triclinic V2Ni8Pd (P-1) was studied in r2SCAN, where its average V Bader charge equals 1.13 e, its average Ni Bader charge equals -0.22 e and its average Pd Bader charge equals -0.50 e.
monoclinic C12H10N2PtS2 (C2/c) was studied in r²SCAN+rVV10, where its elastic shear modulus equals 4.7 GPa, its Young's modulus E equals 12.5 GPa, its Poisson coefficient equals 0.33, its calculated density equals 2.51 g/cm^3, its B equals 11.5 GPa and its universal elastic anisotropy (AU) equals 4.1.
Within r2SCAN, Ba3Sr (P4/mmm) is found to have a calculated VBM–CBM gap of 0.00 eV.
monoclinic C12H12BrP (C2/m) was studied in r²SCAN+rVV10 shifted to the HSE06 gap, where its long-wavelength refractive index equals 1.82, its ion-clamped dielectric constant equals 3.32, its RI at 589 nm equals 1.88, its long-wavelength birefringence equals 0.215, its refractive-index anisotropy at 589 nm equals 0.242 and its Abbe number equals 20.